Computed values

According to GGA-PBEsol, Nb2V3Mo (space group R-3m, No. 166) (on the lattice of Nb2Cr3Mo) has a near-Fermi-level density of states (DOS, window half-width ≈ 0.2 eV) of 0.758 states/eV per atom.
According to HSE, Mn3Cr3Ge2 (space group R32) has a near-Fermi-level density of states (DOS, window half-width ≈ 0.2 eV) of 0.661 states/eV per atom.
According to vdW-DF2, V2AlC MAX phase has a near-Fermi-level density of states (DOS, window half-width ≈ 0.2 eV) of 0.635 states/eV per atom.
At the r²SCAN level, Cs2NaZnF6 (space group Fm-3m) (+0.5% biaxial strain in the (111) plane) (remark: doubtful: the average over energy may be far from the value at the Fermi level itself, and can even change the other way) shows a near-Fermi-level density of states (DOS, window half-width ≈ 0.2 eV) of 0.911 states/eV per atom.
At the HSE level, rock-salt InAs (space group Fm-3m, No. 225) (at 4 GPa) shows a near-Fermi-level density of states (DOS, window half-width ≈ 0.2 eV) of 0.432 states/eV per atom and an average Fermi velocity of 9.847 10⁵ m/s.
According to GGA-PBEsol, Sc2Pb (space group P4/nmm, No. 129) has a near-Fermi-level density of states (DOS, window half-width ≈ 0.2 eV) of 0.758 states/eV per atom.
At the vdW-DF level, CrB-type ScSi (at 8 GPa) shows a near-Fermi-level density of states (DOS, window half-width ≈ 0.2 eV) of 0.513 states/eV per atom and an average Fermi velocity of 4.258 10⁵ m/s.
At the HISS level, Pd5Ag (space group C2/m, No. 12) shows a near-Fermi-level density of states (DOS, window half-width ≈ 0.2 eV) of 0.944 states/eV per atom.
According to HSE, FePd4Ni4 (space group C2/m, No. 12) has a near-Fermi-level density of states (DOS, window half-width ≈ 0.2 eV) of 0.330 states/eV per atom, a near-EF spin polarization of -51.75 % and a largest local magnetic moment (spin contribution) of 3.678 μB.
According to AM05, Mo3Fe (space group Pm-3n, No. 223) has a near-Fermi-level density of states (DOS, window half-width ≈ 0.2 eV) of 0.909 states/eV per atom and a largest local magnetic moment (spin contribution) of 1.734 μB.
At the MN15-L level, NaLi2CrO4 (space group I-42m, No. 121) shows a near-Fermi-level density of states (DOS, window half-width ≈ 0.2 eV) of 0.402 states/eV per atom, a near-EF spin polarization of 100 % and a largest local magnetic moment (spin contribution) of 1.262 μB.
At the r²SCAN level, Au3Cu7 (space group C2/m, No. 12) (+1.2% uniaxial strain along [100]) shows a near-Fermi-level density of states (DOS, window half-width ≈ 0.2 eV) of 0.274 states/eV per atom, an E_strain of 0.813 meV atom⁻¹ and a uniaxial tensile stress (negative in compression) of 1.444 GPa.
At the r2SCAN+rVV10 level, Ti5Ge2Si3 (space group P2/m) shows a near-Fermi-level density of states (DOS, window half-width ≈ 0.2 eV) of 0.480 states/eV per atom.
At the r²SCAN level, Ru2FeAl (space group Fm-3m, No. 225) (+1.6% biaxial strain in the (110) plane) (remark: not the ground state) shows a near-Fermi-level density of states (DOS, window half-width ≈ 0.2 eV) of 0.730 states/eV per atom, an average Fermi velocity of 3.445 10⁵ m/s, a near-EF spin polarization of 59.38 %, a largest local magnetic moment (spin contribution) of 3.079 μB, an orbital moment m_orb of the most strongly magnetic element of 0.064 μB and an E_strain of 9.516 meV atom⁻¹.
At the r2SCAN+rVV10 level, Ta4Ni (space group I4/m, No. 87) shows a near-Fermi-level density of states (DOS, window half-width ≈ 0.2 eV) of 1.040 states/eV per atom.
According to AM05, MgSn2As2 (space group R-3m, No. 166) has a near-Fermi-level density of states (DOS, window half-width ≈ 0.2 eV) of 0.255 states/eV per atom, a shear modulus (VRH average) of 29.83 GPa, a polycrystalline Young's modulus (Hill) of 75.18 GPa, an elastic stiffness c11 of 100.2 GPa, an elastic stiffness c12 of 35.24 GPa and an elastic stiffness c13 of 33.63 GPa.
At the GGA-PBEsol level, rutile TaO2 (space group P42/mnm) (-3.6% biaxial strain in the (110) plane, other dimensions held) shows a near-Fermi-level density of states (DOS, window half-width ≈ 0.2 eV) of 0.346 states/eV per atom, an E_strain of 73.99 meV atom⁻¹ and a mean in-plane stress σ∥ (positive = tensile) of -30.63 GPa.
According to HSE06+D3(BJ), Te2Se (space group P-3m1) (remark: doubtful) has a near-Fermi-level density of states (DOS, window half-width ≈ 0.2 eV) of 0.174 states/eV per atom.
At the r2SCAN+D3(BJ) level, Ag (space group Fm-3m) (+0.75% biaxial strain in the (110) plane) shows a near-Fermi-level density of states (DOS, window half-width ≈ 0.2 eV) of 0.259 states/eV per atom and an average Fermi velocity of 14.68 10⁵ m/s.
At the BLYP level, NiCu2In3 (space group P3m1, No. 156) (on the lattice of NiAg2In3) shows a near-Fermi-level density of states (DOS, window half-width ≈ 0.2 eV) of 0.454 states/eV per atom.
At the mBEEF level, Cd7Al (space group Fm-3m, No. 225) (remark: doubtful) shows a near-Fermi-level density of states (DOS, window half-width ≈ 0.2 eV) of 0.325 states/eV per atom.
At the r2SCAN+D3(BJ) level, PtTa2S2Se4 (space group P3m1, No. 156) shows a near-Fermi-level density of states (DOS, window half-width ≈ 0.2 eV) of 0.685 states/eV per atom.
At the HSE12 level, MnPd8 (space group I4/mmm, No. 139) shows a near-Fermi-level density of states (DOS, window half-width ≈ 0.2 eV) of 0.374 states/eV per atom, a near-EF spin polarization of -57.26 % and a largest local magnetic moment (spin contribution) of 4.479 μB.
According to r2SCAN+rVV10, Co5Fe (space group Cmmm) has a near-Fermi-level density of states (DOS, window half-width ≈ 0.2 eV) of 0.615 states/eV per atom, a near-EF spin polarization of -56.03 % and a largest local magnetic moment (spin contribution) of 2.943 μB.
According to DFT-LDA, ZrPdAuIn (space group F-43m, No. 216) has a near-Fermi-level density of states (DOS, window half-width ≈ 0.2 eV) of 0.450 states/eV per atom and an average Fermi velocity of 5.776 10⁵ m/s.
At the HSE level, Rh6Pt (space group C2/m, No. 12) (-0.8% uniaxial strain along [010]) shows a near-Fermi-level density of states (DOS, window half-width ≈ 0.2 eV) of 0.891 states/eV per atom, an E_strain of 0.927 meV atom⁻¹ and a uniaxial tensile stress (negative in compression) of -2.685 GPa.
According to HSE, TaMo2Si2C5 (space group P3m1, No. 156) has a near-Fermi-level density of states (DOS, window half-width ≈ 0.2 eV) of 0.335 states/eV per atom.
According to HSE12, BaCo2Si (space group P63/mmc, No. 194) (-3.6% biaxial strain in the (0001) plane) has a near-Fermi-level density of states (DOS, window half-width ≈ 0.2 eV) of 0.306 states/eV per atom, a near-EF spin polarization of -23.85 % and a largest local magnetic moment (spin contribution) of 1.920 μB.
At the vdW-DF2 level, Nb8Fe (space group Fmmm) (at 8 GPa) shows a near-Fermi-level density of states (DOS, window half-width ≈ 0.2 eV) of 0.931 states/eV per atom.
At the DFT-LDA level, TiV3C3 (space group R3m, No. 160) shows a near-Fermi-level density of states (DOS, window half-width ≈ 0.2 eV) of 0.720 states/eV per atom.
According to SCAN, In3GaAs3P (space group P4/mmm, No. 123) has a near-Fermi-level density of states (DOS, window half-width ≈ 0.2 eV) of 0.525 states/eV per atom.
At the HSE level, Ir3Fe3Cu2 (space group Cmmm, No. 65) (-3.6% biaxial strain in the (001) plane, other dimensions held) shows a near-Fermi-level density of states (DOS, window half-width ≈ 0.2 eV) of 0.336 states/eV per atom, a near-EF spin polarization of -12.75 % and a largest local magnetic moment (spin contribution) of 3.477 μB.